When adsorbed N atom on the bare (100) surface of copper (surface coverage 0.99 /nm²) is calculated with rev-vdW-DF2, the closest bonding distance of adsorbate N to surface Cu is 1.91 angstrom.
We ran r²SCAN-D4//ωB97X-D3(BJ) on the gas-phase dissociation Nb(NtBu)Br2 → NbBr2 + NtBu (remark: not checked against measurements) and found that its BDE at 0 K is 5.32 eV.
When the initial uptake of MoCl5 after the inhibitor butyl(dimethylamino)dimethylsilane (100 Pa; a layer with a one-molecule gap in each cell wherever it stays) on clean (110) surface of molybdenum in comparison with amorphous SiO2 bearing 4.1 OH per square nanometer (under 10 Pa of precursor) is calculated with transition-state theory on optB88-vdW//r²SCAN+rVV10 (no better than guessing on published processes) (remark: r2SCAN+rVV10 missed its lab check on sticking probabilities; first steps on ideal surfaces, not a film's selectivity; one patch of a glass that a learned potential made; the slab has a lower form; this approach missed its lab check on selectivity; uptake on Mo(110) is rough; uptake on SiO2 is rough), the log10 of the uptake rate ratio of Mo(110) to SiO2 at 250 °C is 3.4 and the log10 of the uptake rate ratio of Mo(110) to SiO2 at 400 °C is 3.8.
When the (1 0 3) facet of niobium trialuminide [I4/mmm, #139] (outer planes as cut: Al/Nb/Al/Al at depths of 0.0/0.6/1.2/1.7 Å, axes: 3.8 × 3.8 × 8.6 Å) is calculated with optB88-vdW//rev-vdW-DF2 (remark: not checked against measurements), the γ_surf (at mid-range chemical potentials) is 2.6 J m⁻².
When a freestanding ZrO2 membrane with (100) faces and 6 cation layers, derived from the monoclinic P21/c polymorph (28 Å² surface cell with 1 O chemisorbed on each side of the slab in a peroxide configuration) is calculated with LDA on r²SCAN+rVV10 geometries (remark: not checked against measurements), the γ_surf (mean of both faces, relative to the crystal and free O2 at 0 K) is 1.8 J m⁻², the relative energy (references: bulk monoclinic P21/c and free O2, 0 K) is 518.4 meV per cation, the peroxide formation energy per added O, referenced to the clean slab and O2 (negative = exothermic) is -0.032 eV and the abs. face-to-face vacuum-level offset is 0.00 eV.
We ran r2SCAN on 3C-SiC (F-43m) with As on 0.926% of the Si sites (4.5×10²⁰ cm⁻³) (periodic array of neutral dopants, at the undoped r2SCAN lattice, no spin-orbit coupling) (remark: the same calculation in HSE06 missed its lab check) and found that its electron effective mass from the plasma frequency (undoped host, rigid bands, same n) is 0.327 m₀ and its unscreened plasmon energy of the undoped host at matched electron density in the rigid-band approximation (RBA) is 1.38 eV.
We ran PBE0-D3(BJ)//ωB97X-D3(BJ) on gaseous Zn(NEtMe) (name: (ethylmethylamido)zinc) (remark: not checked against measurements) and found that its vertical IP is 7.28 eV, its vertical electron affinity is 1.06 eV, its electron affinity (adiabatic) is 1.31 eV and its vertical detachment energy of the anion is 1.55 eV.
We ran r²SCAN-D4//ωB97X-D3(BJ) on the gas-phase reaction of Ru(CO)4 with HCl giving the oxidative-addition product RuHCl(CO)4 (remark: the same calculation in ωB97M-V missed its lab check on transition metals' reaction enthalpies) and found that its reaction enthalpy ΔHr (298 K) is -128.1 kJ mol⁻¹.
We ran LAK on r²SCAN geometries on an In atom (neighbours O at 2.12, 2.13, 2.14, 2.15 and 2.18 Å; nearest metal In at 2.99 Å; 2.16 Å from the defect) with the most spin in its sphere at an O vacancy (charge +1; the missing O was bonded to 4 In; nearest metals In at 2.2 Å, In at 2.3 Å, In at 2.5 Å, In at 2.7 Å and Ga at 3.3 Å) in amorphous In-Ga-Zn-O (In:Ga:Zn = 4:1:1) (remark: a learned potential made the glass; it may ionize in a larger cell; this form is never the stable one in HSE06) and found that its s-channel spin population in the atom's projector augmented-wave sphere is 0.045 electrons, its np↑ − np↓ within the atomic PAW sphere is 0.040 electrons and its d-projected spin population within the atomic PAW sphere is 0.009 electrons.
We ran DLPNO-CCSD(T)/CBS//B3LYP-D4 plus ωB97M-V/SMD solvation on the aqueous cleavage of the Si-Cl bond of SiH2(SiH3)-Cl (a cluster model of silicon after a halogen's etch) by OH⁻ (3 further explicit waters, etchant at 1 mol/L, direct path with no adduct) (remark: this method missed its lab check) and found that its ΔG(separated reactants → reactant complex) at 25 °C is 31.4 kJ mol⁻¹ and its G(product complex) − G(separated reactants) at 25 °C is -87.0 kJ mol⁻¹.
We ran r²SCAN+rVV10 on a freestanding HfO2 membrane with (010) faces and 12 cation layers, derived from the monoclinic P21/c polymorph (adsorbate-free) (remark: not checked against measurements) and found that its mean cation q_Bader (cation layer 1 from the surface, two-face average) is 2.61 e, its mean cation q_Bader (cation layer 2 from the surface, two-face average) is 2.64 e, its mean cation q_Bader (cation layer 3 from the surface, two-face average) is 2.65 e, its mean cation q_Bader (cation layer 4 from the surface, two-face average) is 2.65 e, its mean cation q_Bader (cation layer 5 from the surface, two-face average) is 2.65 e and its mean cation q_Bader (cation layer 6 from the surface, two-face average) is 2.65 e.
When LaHg3 [P63/mmc, #194] (r2SCAN-relaxed structure) is calculated with HSE06, the Sharvin conductance per unit area through the (0001) plane is 0.467 ×10¹⁵ S/m², the Sharvin conductance per unit area through the (10-10) plane is 0.450 ×10¹⁵ S/m², the Sharvin conductance per unit area through the (11-20) plane is 0.459 ×10¹⁵ S/m² and the Sharvin conductance per unit area through the (10-11) plane is 0.461 ×10¹⁵ S/m².
When the reaction Ir(EtCp)(chd)* → Ir(cyclo[C(CHCH3)CHCHCHCH])(chd)* + H* on Ir(111) precovered with 5.0 O per nm² (1.61 nm² cell, chd: 1,3-cyclohexadiene) is calculated with rev-vdW-DF2, the d(C–H) at the transition state for the bond being cleaved is 1.50 angstrom, the rigid-slab imaginary frequency at the first-order saddle point, given as a positive number is 811 cm⁻¹, the net Bader charge on the adsorbate in the activated complex is 0.41 e and the zero-point energy correction to the forward activation energy is -0.17 eV.
When wurtzite-structure GaN with 33.3% of its cation sites occupied by Gd ((0001)-oriented film at 0% biaxial strain, single Ga32Gd16N48 special quasirandom structure) is calculated with PBEsol (remark: the same calculation in r2SCAN+rVV10 missed its lab check), the εxx^∞ (x ⊥ c) is 6.84 and the ε∞ parallel to c is 6.90.
We ran PBEsol ΔSCF on r²SCAN+rVV10 geometries on a C atom (in C3H9Si; bonded to 3 H and Si) of the adsorbed product of the step SiMe3(NMe2) → SiMe3* + NMe2* on bare W(110) (coverage 0.88 per nm²) (remark: not checked against measurements; the product may have lower forms) and found that its C 1s BE shift from C attached to 3 H and one Si in TMSDMA vapor, after addition of the adsorbate-free substrate's work function is -0.94 eV.
When C_Rh in Rh(111) (site depth 2.2 Å) (off-site relaxation of C) is calculated with r²SCAN+rVV10 on rescaled rev-vdW-DF2 geometries (remark: the same calculation in rev-vdW-DF2 missed its lab check on pure metals; the slab may have a lower magnetic state), the ΔEf(C_Rh) vs. CH4(g) − 2 H2(g) and solid Rh is 3.12 eV and the energy change on moving the impurity to this site from an equivalent site 4.3 Å below the surface is -0.75 eV.
We ran ωB97M-V//ωB97X-D3(BJ) on the gas-phase dissociative ionization e⁻ + GeHMe2 → GeMe2 + H⁺ + 2 e⁻ (remark: not checked against measurements; a structure keeps a stray imaginary mode) and found that its thermochemical threshold Eth(0 K) is 15.68 eV.
When gaseous Zr(NCO)(NMe2)3 is calculated with PBE0-D3(BJ), the magnitude of the dipole moment is 4.39 D, the energy of the highest occupied molecular orbital is -6.44 eV, the computed HOMO–LUMO gap is 6.01 eV, the ZPE correction to the electronic energy is 674.9 kJ mol⁻¹, the entropy at 298 K and standard pressure is 594 J/(mol K) and the harmonic wavenumber of the strongest infrared band is 2332 cm⁻¹.
When a Ga atom (bonded to 5 O at 1.90 to 2.16 Å) in amorphous In-Ga-Zn-O (In:Ga:Zn = 3:1:2) (defect-free, melt-quenched sample 2) is calculated with r²SCAN with semicore states (remark: such values missed their lab check; a learned potential made the glass), the ⁷¹Ga NMR quadrupolar coupling parameter C_Q is -14.2 MHz.
We ran r²SCAN+rVV10 on Ga on In's site in In3AlAs4 [P-43m] (an ordered alloy) and found that its Q_Bader(Ga), q = 0 is 0.78 e.
We ran r²SCAN+rVV10 on Si2Cl6 adsorbed on amorphous SiO2 with 4.1 OH per nm² (coverage 0.69 per nm², intact) (remark: one small patch, and a learned potential made the glass; the surface is metastable, as it has a lower form) and found that its vacuum level shift upon adsorption is -0.04 eV.
We ran PBE0-D3(BJ) on the gas-phase reaction SeMe2 + H2O → SeMe(OH) + CH4 (remark: not checked against measurements) and found that its ΔrH(298 K) is 50.9 kJ mol⁻¹ and its ΔrS(298 K, 1 bar) is 1 J/(mol K).
We ran r²SCAN+rVV10 on Sr-doped polar orthorhombic ZrO2 (Pca2₁) with Sr on 3.12% of cation sites and charge-compensating vacancies on 1.56% of O sites ((001)-oriented film at -1% biaxial strain, single Zr31SrO63 special quasirandom structure) and found that its average volume per cation is 33.70 Å^3, its average anion off-centering along the polar direction, relative to the fluorite sites is 0.291 angstrom and its (σxx + σyy)/2 with z along the plane normal, tensile positive is -4.5 GPa.
When gaseous Zr(NEtMe)2⁻ (doublet, anion of: bis(ethylmethylamido)zirconium) is calculated with ωB97X-D3(BJ), the ZPE is 5.947 eV.
We ran rev-vdW-DF2 on the band of the Si-Si stretch of Si bonded to three C and Si (mixed with the motion of the slab's own bonds; one mode per cell) at the reacting site after the step Si-H* + SiMe3(NMe2) → Si-SiMe3* + HNMe2 on hydrogen-terminated silicon (111) with one hydrogen atom on every surface atom (supercell cross-section 1.2 nm²) (remark: the product may have lower forms) and found that its mean internuclear distance r of the bonds taking part in the stretch is 2.397 angstrom.
When InAs (space group F-43m) doped with Ge to 1.1×10²¹ cm⁻³ (6.25% substitution of In) (ordered neutral dopants, r2SCAN+rVV10 lattice parameters of the pristine host, spin-orbit coupling neglected) is calculated with HSE06 on r²SCAN geometries (remark: this method missed its lab check; the sampled k-points may miss some valleys), the increase in the optical gap ΔEg,opt (undoped host, equal electron density in jellium) is 1.578 eV, the optical effective mass of the undoped host with the same number of electrons added in a jellium background is 0.248 m₀ and the unscreened plasma energy Ep of the undoped host with an equal conduction-electron density on a uniform positive background is 2.49 eV.
We ran ωB97M-V//ωB97X-D3(BJ) on gaseous Mo(CO)(PF3)⁺ (sextet, cation of: carbonyl(trifluorophosphine)molybdenum) (remark: the doublet is spin-contaminated, so the true gap may differ much; a ground state's spin is unsure) and found that its spin-state splitting E_doublet − E_sextet (electronic energies) is 0.63 eV.
We ran HSE06 on H_i-O_N in sinoite (disilicon dinitride oxide) (charge -1, spin 1/2, about C1 symmetry, nucleus: O with 2 Si at 1.63 Å, part of the defect, 3.88 Å from the atom with the most spin) (remark: this charge is never the stable one) and found that its principal component of A(¹⁷O) with the smallest absolute value is -2.38 MHz, its oxygen-17 hyperfine interaction tensor eigenvalue with the middle absolute value is -2.39 MHz, its ¹⁷O principal hyperfine coupling constant (largest in magnitude) is -3.47 MHz and its core contribution to the ¹⁷O Fermi contact term is 0.05 MHz.
We ran rev-vdW-DF2 on the (0 0 1) facet of moly disilicide [I4/mmm, #139] (outer planes as cut: Si/Mo/Si/Si at depths of 0.0/1.3/2.6/3.9 Å, axes: 3.2 × 3.2 × 7.9 Å) (remark: not checked against measurements) and found that its γ_surf is 2.5 J m⁻².
We ran r²SCAN with HSE06 band edges + a hydrogenic model with r²SCAN's band mass on the Li_i defect in zincblende Ge0.5Si0.5 (remark: a lower state may be missing) and found that its charge-state transition level (+/0) referenced to the VBM is 1.07 eV and its charge-state transition level (+/0) under the CBM is 0.02 eV.
When gaseous Ta(CF3)Cl4 (name: tetrachloro(trifluoromethyl)tantalum) is calculated with ωB97M-V without VV10//ωB97X-D3(BJ), the magnitude of the dipole moment is 2.00 D.
We ran r²SCAN-D4/SMD//B3LYP-D4 with 12 explicit outer waters on the reaction of [Hf(OH)2(H2O)6]²⁺ with C2H8O7P2 in water to give [Hf(C2H6O7P2)(H2O)6]²⁺ and 2 H2O (ligand, in any protonation state: 1-hydroxyethane-1,1-diphosphonate) (remark: not checked against measurements, and ωB97M-V/SMD's mean absolute error on binding constants is 1.8 log units) and found that its log K at 25 °C is 9.7.